Calculated properties

Ga₃Ni₄Sc₂(021) [Cmce, no. 64], non-spin-polarized by r²SCAN -> electron work function 3.9 eV
Ag₆Au₂Pd₃(11̄2) [P1̄, no. 2] by r²SCAN -> electron work function 4.7 eV
LaRu₂Si₂(001) [I4/mmm, no. 139] by PBEsol -> electron work function 2.2 eV
TiNiGa [P-62m], (30-32) surface by r²SCAN -> electron work function 4.2 eV
diniobium trioxide(201) [C2/c, no. 15] by r²SCAN -> electron work function 4.5 eV
Co₄GeMn₃(101̄1) [R3̄m, no. 166] by r²SCAN -> electron work function 4.3 eV
AuIn₃Pd₄(201) [P4/mmm, no. 123] by r2SCAN+rVV10 -> electron work function 4.5 eV
Sr3Ag4Ga4 [Immm], (100) surface by r²SCAN -> electron work function 3.3 eV
CuLiSr(201) [C2/m, no. 12] by r²SCAN -> electron work function 2.6 eV
Al₂Hf₃(310) [P4₂/mnm, no. 136] by r²SCAN -> electron work function 4.0 eV
Ir3Ge7-type trimolybdenum heptaantimonide(211) by r²SCAN -> electron work function 4.5 eV
SbSn₄Te₃(011̄8) [R3̄m, no. 166] by r2SCAN+rVV10 -> electron work function 4.5 eV
D019 InTi₃(202̄1) [P6₃/mmc, no. 194] by PBEsol -> electron work function 4.2 eV
B₂Fe₇Sc₃(101̄4) [R3̄m, no. 166] by r²SCAN -> electron work function 3.6 eV
Cr3Si-type triniobium aluminide(221) by r²SCAN -> electron work function 3.9 eV
Rh₄Sc₃Zn(101̄1) [R3̄m, no. 166] by r²SCAN -> electron work function 3.8 eV
Co₂FeMn(112) [P4/mmm, no. 123] by r²SCAN -> electron work function 4.1 eV
NaSn3Se4 [I4/mmm], (101) surface by r2SCAN+rVV10 -> electron work function 4.3 eV
Ta5B6 [Cmmm], (111) surface by r²SCAN -> electron work function 4.3 eV
Ga₂InNi₃(303̄1) [P6/mmm, no. 191], non-spin-polarized by PBEsol -> electron work function 4.5 eV
Si2Se [Pmmn], (001) surface by r2SCAN+rVV10 -> electron work function 4.8 eV
Cu2HfGa [P63/mmc], (10-13) surface by PBEsol -> electron work function 4.3 eV
Ir₃Ti₄(22̄1) [P1̄, no. 2] by r²SCAN -> electron work function 4.3 eV
N₆Y₈Zr(011̄8) [R3̄, no. 148] by r²SCAN -> electron work function 3.2 eV
La3Cu2 [C2/m], (20-3) surface by r²SCAN -> electron work function 2.6 eV
AlHf₄Os₅(111) [P4/mmm, no. 123] by r²SCAN -> electron work function 4.4 eV
ordered Ta₀.₃Nb₀.₇(010) [C2/m, no. 12] by r²SCAN -> electron work function 4.7 eV
UNi8 [I4/mmm], (301) surface, no spin by r²SCAN -> electron work function 4.4 eV
Heusler Cu₂InTi(110) by r²SCAN -> electron work function 4.7 eV
CaGe₂Zn₂(103) [I4/mmm, no. 139] by r²SCAN -> electron work function 4.0 eV
N₅Sc₄Zr(105) [Immm, no. 71] by r²SCAN -> electron work function 2.4 eV
C₃Ti₂V₂(311̄) [C2/m, no. 12] by r²SCAN -> electron work function 4.1 eV